Computed values

formula & system & functional & remark & result \\
\hline
diffusion of the interstitial Al along the Σ5 (210)[001] symmetric tilt grain boundary in rock-salt TiN & - & r2SCAN & not checked against measurements & energy barrier to migration along [001] 0.53 eV \\
amorphous indium gallium oxide with an atomic In:Ga ratio of 1:2 & In atom (neighbours O at 2.04, 2.04, 2.07 and 2.17 Å; nearest metal Ga at 3.10 Å; 4.2 Å from the defect) at an O vacancy holding one H (charge 0; as H on metal; the missing O was bonded to 1 In and 2 Ga; nearest metals Ga at 1.8 Å, In at 2.2 Å, Ga at 2.3 Å, Ga at 3.3 Å and Ga at 3.7 Å) & r2SCAN & not checked against measurements; a learned potential made the glass; this method's Ga and In couplings were 30 to 70% too small in two measured radicals; the isotropic part lacks core polarization; this form is never the stable one in HSE06 & isotropic hyperfine constant A_iso of ¹¹⁵In 66.3 MHz; ¹¹⁵In HFCC (smallest-magnitude principal component) 65.2 MHz; ¹¹⁵In hyperfine coupling tensor principal component (intermediate in magnitude) 65.2 MHz; largest-magnitude principal value of the ¹¹⁵In hyperfine tensor 68.6 MHz \\
gas-phase ligand exchange Co(acac)2 + SiH(CH3)3 → CoH(acac) + Si(CH3)3(OC(CH3)(CHC(CH3)(O))) & acac: acetylacetonate & transition-state theory with Eckart tunneling on PBE0-D3(BJ)//ωB97X-D3(BJ) & not checked against measurements & log10 of the bimolecular rate constant in cm³/(molecule·s) at 100 °C (high-pressure limit) -28.4; log10 of the bimolecular rate constant in cm³/(molecule·s) at 200 °C (high-pressure limit) -25.7; log10 of the bimolecular rate constant in cm³/(molecule·s) at 300 °C (high-pressure limit) -23.8; log10 of the bimolecular rate constant in cm³/(molecule·s) at 400 °C (high-pressure limit) -22.6 \\
m-HfO2 (space group P21/c) with substitutional La at 3.12% of cation sites and H at 1.56% of anion sites & no applied stress, one SQS realization with cell contents Hf31LaO63H & PBEsol & not checked against measurements & ΔE vs. Pca2_1 -46.0 meV per formula unit \\